| Compound | Space group | System | Theory | Result |
|---|---|---|---|---|
| rhombohedral AlF3 | - | Ge-on-Al substitution (GeAl) | DD-RSH-CAM | minimum Ge–F interatomic distance in charge state +1 1.75 angstrom; magnitude of the Ge displacement from its lattice site for defect charge +1 0.00 angstrom; minimum Ge–F interatomic distance in charge state -1 2.10 angstrom; magnitude of the Ge displacement from its lattice site for defect charge -1 0.01 angstrom |
| rutile MgF2 | P42/mnm, No. 136 | Ge-on-Mg substitution (GeMg) | DD-RSH-CAM | minimum Ge–F interatomic distance in charge state -2 2.25 angstrom; magnitude of the Ge displacement from its lattice site for defect charge -2 0.03 angstrom |